CdZn3S3Se (Pmm2), substitutional arsenic on the selenium site (AsSe), 1 in 4; vdW-DF (remark: doubtful); net spin moment of the cell: 0.259 μB; largest spin moment on one atom: 0.094 μB
pyrite-type tin dioxide, substitutional magnesium on the tin site (MgSn), 1 in 16; N12; net spin moment of the cell: 2 μB; largest spin moment on one atom: 0.191 μB